First-principles data

compound & symmetry & case & functional & remark & ionization potential [eV] \\
\hline
Br6ReTl2 & C2/m, #12 & 2D sheet, 2 layers & HSE06 & not the ground state & 6.60 \\
AsCuGeSe(11-20) surface & R3m, #160 & 7.9 Å film & PBEsol & - & 5.02 \\
CuC3NH4I & - & neutral missing H atom (site 4 of 4) in a sheet, 40-atom cell & HSE06 & - & 5.31 \\
I5K2Mn(100) surface & I4mm, #107 & 8.3 Å film & vdW-DF & - & 5.81 \\